NbMoCo6 in P-6m2 by r2SCAN (remark: doubtful) → net magnetization 0.38 μB/atom